Simulation summary

formula; symmetry; case; functional; remark; result
gas-phase dissociative ionization e⁻ + BH2(NMe2) → BH2 + NMe2⁺ (rearranged) + 2 e⁻; -; -; B2GP-PLYP-D3(BJ)//ωB97X-D3(BJ); not checked against measurements; thermochemical threshold energy at 0 K 11.33 eV
clean Si(001)-2×1, with one P atom just under the site; -; reaction BH3(g) → BH2* + H* (dissociative adsorption) at the two atoms of one dimer (bare Si and bare Si), 2.36 nm² cell; r2SCAN+rVV10; "this method missed its lab check on barriers; a higher saddle may lie on the way; the saddle covers only a later part of the step; the saddle covers only part of the step"; reverse barrier 0.07 eV
[Au(C2H3N3)(H2O)3]³⁺(aq) + C2H3N3(aq) ⇌ [Au(C2H3N3)2(H2O)2]³⁺(aq) + H2O; -; ligand, in any protonation state: 1,2,4-triazole; PBE0-D3(BJ)/SMD//B3LYP-D4 with no outer waters; "the same calculation in ωB97M-V/SMD missed its lab check; the method's mean absolute error on like measurements is 10.0 log units"; log10 of the binding constant at 25 °C 14.1
In-Ga-Zn oxide (amorphous, 1:1:4 metal atomic ratio); -; "Zn atom (neighbours O at 1.89, 1.90 and 1.91 Å; nearest metal Ga at 3.16 Å; 2.19 Å from the defect) at an O vacancy (charge +2; the missing O was bonded to 2 In and 2 Zn; nearest metals Zn at 2.2 Å, Zn at 2.2 Å, Ga at 2.7 Å, In at 2.8 Å and In at 2.9 Å)"; HSE06 on r2SCAN geometries; "such values missed their lab check; a learned potential made the glass"; "quadrupole coupling C_Q of ⁶⁷Zn 52.5 MHz; field-gradient asymmetry η 0.29"
AlSb (F-43m) with Cd on 6.25% of the Al sites (1.1×10²¹ cm⁻³); -; periodic array of neutral dopants, at the undoped r2SCAN+rVV10 lattice, no spin-orbit coupling; TASK on r2SCAN geometries; the same calculation in HSE06 missed its lab check; calculated change in the band gap on doping (between the host-like band edges) -0.091 eV
one Y atom on a free-standing 1H-MoTe2 sheet with an O impurity on one Te site of the upper surface; -; where it lands from above; r2SCAN+rVV10; -; "Bader charge of Y 1.74 e; Hirshfeld moment of Y 0.08 μB; net spin moment 1 μB; shortest Y-O distance 2.04 Å; shortest Y-Te distance 2.92 Å; shortest Y-Mo distance 2.93 Å"
clean AlN(10-10) surface; -; ordered monolayer of the sulfonic acid C18H38O3S (R-SO3H → RSO3* + H*, R = octadecyl, H* on a surface anion); optB88-vdW on rev-vdW-DF2 geometries; "not checked against measurements; a small difference, which magnifies errors"; "reaction energy per added molecule (on going from 2.59 to 3.24 per nm², negative if favourable) -7.3 eV; reaction energy per added molecule (on going from 3.24 to 4.32 per nm², negative if favourable) -5.1 eV"
insertion reaction ZrCl4 + SiHCl → Zr(SiHCl2)Cl3 in the gas phase; -; -; PW6B95-D3(BJ)//ωB97X-D3(BJ); "the same calculation in ωB97M-V missed its lab check on transition metals' reaction enthalpies; the bond is only partly broken in the product"; reaction enthalpy at 298 K -98.3 kJ/mol
the aqueous cleavage of the Si-N bond of Si(CH3)(OH)2-NHSiH3 (a cluster model of SiCN) by HF with HCl; -; 3 further explicit waters, etchant at 1 mol/L, its parts already together, an alternative to the lowest path found, direct path with no adduct; ωB97M-V/SMD//B3LYP-D4; "this method missed its lab check; ωB97M-V's Si-N barriers are far below those from measured etch rates"; Gibbs energy barrier at 25 °C (largest rise from the reactants or any minimum reached first) 23.5 kJ/mol
c-Si; -; substitutional bismuth next to substitutional platinum, in its lowest form at each charge; r²SCAN; the spin is unsure; "lowest principal value of the elastic dipole (positive if it expands the crystal) (charge 0) 1.1 eV; middle principal value of the elastic dipole (positive if it expands the crystal) (charge 0) 8.2 eV; highest principal value of the elastic dipole (positive if it expands the crystal) (charge 0) 17.1 eV"
the gas-phase oxidative addition Rh(CH2CHCH2)(CO)2 + CH3OH → RhH(CH2CHCH2)(CH3O)(CO)2; -; -; transition-state theory with Eckart tunneling on CCSD(T)//ωB97X-D3(BJ); "the same calculation in ωB97M-V missed its lab check on rates; may be far slower at low pressure; its basis overbinds saddles with such heavy atoms, so the barrier is probably too low"; "log10 of the rate constant in cm³ molecule⁻¹ s⁻¹ (100 °C, high-pressure limit) -37.1; log10 of the rate constant in cm³ molecule⁻¹ s⁻¹ (200 °C, high-pressure limit) -32.4; log10 of the rate constant in cm³ molecule⁻¹ s⁻¹ (300 °C, high-pressure limit) -29.3; log10 of the rate constant in cm³ molecule⁻¹ s⁻¹ (400 °C, high-pressure limit) -27.0"
h-BN; P63/mmc; N on B's site, at the measured lattice, charge +1, spin 1/2, about D3h symmetry, nucleus: B with 3 N at 1.42 to 1.48 Å, 2.5 Å from the atom with the most spin, mean of 6 alike; r2SCAN on HSE06 geometries; in a test radical the isotropic part was over 25% off the all-electron value; "isotropic ¹¹B hyperfine coupling a -3.78 MHz; axial ¹¹B hyperfine coupling b (A∥ = a + 2b) 0.71 MHz"